compound	system	functional	remark	result
H-covered Si(001)-2×1, strained by +3.0% in its plane	reaction Ge (second layer) + Si (top layer) → Ge (top layer) + Si (second layer) (direct exchange between the top two layers; the two bonded atoms swap places directly, with no adatom or vacancy to help), 2.51 nm² simulation cell	transition-state theory on HSE06-D3(BJ)//r²SCAN+rVV10 with a ωB97M-V cluster correction	not checked against measurements	log10 k (k in s⁻¹) at 400 °C -15.1; log10 k (k in s⁻¹) at 600 °C -8.4; log10 k (k in s⁻¹) at 800 °C -4.1; log10 k (k in s⁻¹) at 1000 °C -1.2
clean Si(111)-2×2 with adatoms	reaction SiH3Cl(g) → SiH3* + Cl* (dissociative adsorption; SiH3 goes to the Si rest atom and Cl to the Si adatom) at an adatom and the nearest rest atom (bare Si and bare Si), computational cell spanning 1.54 nm^2	transition-state theory on rev-vdW-DF2//r²SCAN+rVV10	r2SCAN+rVV10 missed its lab check on barriers	log10 of the rate constant (s⁻¹) for reaction from the adsorbed state at 800 °C 10.5; log10 of the rate constant (s⁻¹) for reaction from the adsorbed state at 1000 °C 10.6
α-cristobalite SiO₂(101) surface with a single-silanol density of 4.9 nm⁻²	reaction O-Zr(NMe2)3* + H2O + H2O → O-Zr(NMe2)2(OH)* + HNMe2 + H2O (co-reactant's ligand exchange; following O-H* + Zr(NMe2)4 → O-Zr(NMe2)3* + HNMe2; the grafted Zr is bonded to one O and one OH of the surface), 1.63 nm² simulation cell	transition-state theory on rev-vdW-DF2//r²SCAN+rVV10	r2SCAN+rVV10 missed its lab check on barriers; a barrierless path may exist; the products lie above the transition state	log10 of the rate constant in s⁻¹ from the adsorbed state at 100 °C 11.4; log10 of the rate constant in s⁻¹ from the adsorbed state at 200 °C 11.6; log10 of the rate constant in s⁻¹ from the adsorbed state at 300 °C 11.7; log10 of the rate constant in s⁻¹ from the adsorbed state at 400 °C 11.8